DFT results

amorphous InGaZnO4 (cooled at 3 K/ps), Ga atom (bonded to 4 O; 3.22 Å from the defect) at interstitial H (charge +1; as a hydroxyl; nearest metals Zn at 2.5 Å, In at 2.6 Å, Ga at 2.9 Å, Zn at 2.9 Å and Zn at 3.1 Å)
functional: DFT-r2SCAN
remark: not checked against measurements; a learned potential made the glass; includes a lasting rearrangement of the glass; without the cell's charged background, about 0.2 eV higher per unit of positive charge; with the core hole its sign may differ
initial-state Ga 1s binding-energy shift (relative to its element's mean in the defect-free film): 0.04 eV
initial-state Ga 1s binding-energy shift (relative to the same atom without the defect): 0.03 eV